Computed values

In₄YN₅ (I4/m)
functional: LDA
remark: doubtful: it includes the strain energy of another functional's geometry
formation energy per atom: -0.45 eV atom⁻¹